Simulation summary

compound; symmetry; case; method; remark; result
ordered Sc0.8Al0.2N; #12; neutral Sc vacancy (site 1 of 2), 30-atom host supercell; PBEsol; doubtful; net spin moment of the cell 1.024 μB
chalcopyrite magnesium silicon nitride; -; neutral Mg vacancy, 32-atom host supercell; PBEsol; -; "net spin moment of the cell 2 μB; largest spin moment on one atom 0.298 μB"
orthorhombic barium metaplumbate; -; N dopant on an O site (4-fold site), x_N = 8.33%; revPBE; doubtful: the moment doesn't fit the electron count, so bands are partly filled on this k-mesh; "net spin moment of the cell 1.201 μB; largest spin moment on one atom 0.379 μB"
HfTiO4; P21212; neutral Hf vacancy, 24-atom cell; PBEsol; -; "net spin moment of the cell 4 μB; largest spin moment on one atom 0.541 μB"